- subsurface interstitial N under the Si-terminated C49-TiSi2(021) surface, axes a < c < b, the most weakly bound atom of an adsorbed layer of 9.8 N atoms/nm² (8 per cell), with the others left on the surface, most stable site up to 2.37 Å deep: rev-vdW-DF2 (remark: the real surface would probably be partly covered by its own adatoms; the layer reconstructs the surface, and other reconstructions may be lower; a whole plane shifted sideways, so it may depend on the slab's size) maximum displacement of a substrate atom due to all N atoms in the supercell 1.01 angstrom, elastic energy stored in the cell's host lattice by all its nitrogen atoms 5.24 eV
- subsurface F interstitial in RuAl(110) (Al/Ru termination), weakest-bound F at 5.3 atoms/nm² (4/cell), most stable subsurface site at depth ≤ 2.15 Å, others still adsorbed: rev-vdW-DF2 maximum displacement of a substrate atom due to all F atoms in the supercell 0.55 angstrom, elastic energy stored in the cell's host lattice by all its fluorine atoms 2.93 eV
- transition state for S penetration into the Si-terminated NbSi2(10-12) surface, 1.0 S/nm², most stable surface site ↔ most stable subsurface site within the top 2.15 Å: rev-vdW-DF2 (remark: the saddle leads to a state with a displaced host atom) largest host-lattice atomic displacement u_max 1.37 angstrom, host-lattice strain energy 4.55 eV
- Si/Ti-terminated Ti5Si3(0001) with F at the transition state for inward diffusion, 2.1 fluorine atoms nm⁻², on the path linking the energetically preferred shallow (≤ 2.15 Å) and deeper (2.15–4.3 Å) subsurface positions: rev-vdW-DF2 largest host-lattice atomic displacement u_max 0.20 angstrom, host-lattice strain energy 0.50 eV
- interstitial H in the subsurface of ferromagnetic Ni(111), most favorable subsurface site in the 2.15–4.3 Å depth range for the most weakly adsorbed atom at a coverage of 14.7 H atoms per nm² (7 per supercell), the rest left on the surface: rev-vdW-DF2 maximum displacement of a substrate atom due to all H atoms in the supercell 0.14 angstrom, elastic energy stored in the cell's host lattice by all its hydrogen atoms 0.15 eV
- transition state for Si penetration into the Al-terminated Al3Ti(110) surface, 1.4 Si/nm², most stable surface site ↔ most stable subsurface site within the top 2.15 Å: rev-vdW-DF2 (remark: the saddle leads to a state with a displaced host atom) largest host-lattice atomic displacement u_max 1.11 angstrom, host-lattice strain energy 2.68 eV
- surface-bound P atom on the Sc-terminated ScSi(010) slab, with c < a < b, 1.7 phosphorus atoms per square nanometre, most stable binding site: rev-vdW-DF2 largest host-lattice atomic displacement u_max 0.42 angstrom, host-lattice strain energy 0.67 eV
- transition state for O penetration into the Si-terminated TaSi2(10-12) surface, the least strongly bound of 9.8 O/nm² adsorbed atoms (10 per cell), the others staying on the surface, on the path between its preferred site in the top 2.15 Å and its preferred site 2.15 to 4.3 Å below the surface: rev-vdW-DF2 (remark: the saddle leads to a state with a displaced host atom) maximum displacement of a substrate atom due to all O atoms in the supercell 1.50 angstrom, elastic energy stored in the cell's host lattice by all its oxygen atoms 7.56 eV
- atomic Cl on the W(110) surface, 1.8 Cl atoms/nm², most stable site: rev-vdW-DF2 largest host-lattice atomic displacement u_max 0.07 angstrom, host-lattice strain energy 0.09 eV